According to r2SCAN+rVV10, Bi2CuInO6 (space group #2) has a formation energy of -1.3 eV/atom.
At the r2SCAN+rVV10 level, F2Ru3S5 (space group #14) shows a formation energy of -1.0 eV/atom.
At the optB86b-vdW level, AgBiI (space group #164) shows a formation energy of 0.0 eV/atom.
According to r2SCAN, ErMn2Si2 (space group I4/mmm) has a formation energy of -0.6 eV/atom.
At the r2SCAN+rVV10 level, RhSe3Y (space group #12) (non-spin-polarized) shows a formation energy of -1.2 eV/atom.
According to r2SCAN, LiFe4N4 (space group P-4) has a formation energy of -0.2 eV/atom.
According to r2SCAN+rVV10, N3VW (space group #29) has a formation energy of -0.8 eV/atom.
At the r2SCAN+U level, F6RuV (space group #2) shows a formation energy of -2.5 eV/atom.